crystal  space group  method  result
Ac2MoSbO8  P-1  r2SCAN+U  energy separation to the next valence band of the same spin 0.43 eV
Ti-Ni-Al compound TiNi$_{6}$Al$_{5}$  Immm  r²SCAN  L* (CIELAB colour) 75; CIE 1976 a* coordinate 1; CIELAB yellow-blue coordinate b* 2; chroma in the CIE L*a*b* colour space 2